compound, symmetry, case, method, remark, me* [m_e]
ordered Cd0.5Zn0.5S, P3m1, -, mBJ, -, 0.27
spinel Ni2GeO4, -, +0.75% (001) biaxial strain, mBJ, -, 0.42
brownmillerite-type Sr2In2O5, -, "uniaxial strain ∥ [100]: +1.6%, transverse dimensions constant", TPSS, -, 0.29
CdZnW2O8, P2, +2% [010] uniaxial strain, DFT (PBEsol), -, 1.64
B3 AlP, -, -, PW91, -, 0.33
Y2ScInN4, Cm, -, DFT-LDA, -, 0.37
Li3TaSe2Te2, Cc, -, DFT (PBEsol), doubtful, 1.34
YScSi2O7, C2, -, DFT (PBE), -, 1.88
LiInO2, R-3m, -, DFT-LDA, -, 0.34
Al7P2As5, R3m, -, DFT (PBE), -, 0.33
LaYAl2O6, I-42m, -1.6% [100] uniaxial strain, r2SCAN meta-GGA, -, 0.63
ScIn2Ga3N6, P31m, -, DFT-LDA, -, 0.19
ordered PbS0.375Se0.625, Pm, +1.6% (001) biaxial strain, optB88-vdW, -, 0.14
PbHg2Zn2S5, Imm2, -, DFT (PBE), -, 0.49
LiYPCl, R3m, +0.75% biaxial strain in the (0001) plane, AM05, -, 0.79
Sc2AlN3, R3, -, DFT-LDA, -, 0.60
ordered Ga0.75Al0.25P, R3m, under 6 GPa, r2SCAN+rVV10, -, 0.38
ordered WS1.25Se0.75, P3m1, -1% (0001) biaxial strain, PBE+D3(BJ), -, 0.59
AlNbO4, P-4m2, -, DFT-LDA, doubtful, 0.69
Sn3S5Se, P3m1, +2% [11-20] uniaxial strain, PBE+D3(BJ), -, 0.37
GeSi2O6, C2, +3% (001) biaxial strain, DFT (PBE), -, 0.54
InScNP, P3m1, -, DFT-LDA, -, 0.74
Ba2ScNbO6, P4/mmm, +1% [110] uniaxial strain, DFT (PBEsol), doubtful, 0.43
Pb2ZrSnO6, I4mm, -, PW91, -, 0.33